First-principles data

Formula	Space group	System	Method	Result
Nb2TiMo	#12	-	SG4	near-Fermi-level density of states (DOS, window half-width ≈ 0.2 eV) 1.305 states/eV per atom; avg. Fermi velocity vF 4.353 10⁵ m/s
Pt2SSe3	#8	pressure: 6 GPa	rVV10	near-Fermi-level density of states (DOS, window half-width ≈ 0.2 eV) 0.217 states/eV per atom
TaNi6Ga	#123	-	r²SCAN+rVV10	near-Fermi-level density of states (DOS, window half-width ≈ 0.2 eV) 0.238 states/eV per atom
NbMo2	#63	pressure: 6 GPa	DFT (LDA)	near-Fermi-level density of states (DOS, window half-width ≈ 0.2 eV) 0.521 states/eV per atom
AgCuO2	#12	-	DFT (LDA)	near-Fermi-level density of states (DOS, window half-width ≈ 0.2 eV) 0.340 states/eV per atom; avg. Fermi velocity vF 2.253 10⁵ m/s
Au	Fm-3m	+3% biaxial strain in the (111) plane	hybrid DFT (HSE06)	near-Fermi-level density of states (DOS, window half-width ≈ 0.2 eV) 0.235 states/eV per atom; avg. Fermi velocity vF 16.34 10⁵ m/s; mean in-plane stress (negative in compression) 3.238 GPa
Zr2CN	I41/amd	on the lattice of Ti2CN	DFT-PBEsol	near-Fermi-level density of states (DOS, window half-width ≈ 0.2 eV) 0.207 states/eV per atom
LiLaScCd	#216	-	HSE03	near-Fermi-level density of states (DOS, window half-width ≈ 0.2 eV) 1.113 states/eV per atom; avg. Fermi velocity vF 2.730 10⁵ m/s; GH 20.60 GPa; polycrystalline Young's modulus (Hill) 53.51 GPa; C11 61.33 GPa; C12 35.92 GPa
Lu2NS	#160	-	DFT-PBEsol	near-Fermi-level density of states (DOS, window half-width ≈ 0.2 eV) 0.381 states/eV per atom; avg. Fermi velocity vF 4.330 10⁵ m/s; GH 96.49 GPa; polycrystalline Young's modulus (Hill) 234.4 GPa; C11 251.0 GPa; C12 75.87 GPa
SmAs2O4Br	#123	-	DFT-PBEsol	near-Fermi-level density of states (DOS, window half-width ≈ 0.2 eV) 0.646 states/eV per atom; DOS spin polarization near EF 98.24 %; maximum site-projected spin moment 4.934 μ_B
Au4SnSb	#12	-	DFT (LDA)	near-Fermi-level density of states (DOS, window half-width ≈ 0.2 eV) 0.417 states/eV per atom
MgAl2Ge2	#164	-	DFT (r2SCAN)	near-Fermi-level density of states (DOS, window half-width ≈ 0.2 eV) 0.090 states/eV per atom